Simulation summary

crystal & space group & method & result \\
\hline
GaGe$_{2}$Sr$_{8}$ & C2/m, #12 & r2SCAN & average Bader volume of Sr 28.5 Å^3; average Bader volume of Ga 69.7 Å^3; average Bader volume of Ge 57.5 Å^3 \\
HgI$_{8}$Mn$_{3}$ & R$\bar{3}$m, #166 & r2SCAN+U+rVV10 & mean net atomic charge of Hg from Bader analysis 0.53 e; mean net atomic charge of Mn from Bader analysis 1.22 e; mean net atomic charge of I from Bader analysis -0.52 e \\
C$_{9}$H$_{10}$ClN$_{3}$O$_{5}$Ru & P$\bar{1}$, #2 & r2SCAN+rVV10 & N 2p electron count per atom (filled states) 3.5; occupied N 2p band centre relative to the VBM -5.77 eV; H 1s electron count per atom (filled states) 0.7; occupied H 1s band centre relative to the VBM -6.24 eV; Cl 3p electron count per atom (filled states) 5.6; occupied Cl 3p band centre relative to the VBM -1.91 eV \\
Li3BiS3 & R-3 & r2SCAN & CBM effective mass 0.88 m₀ \\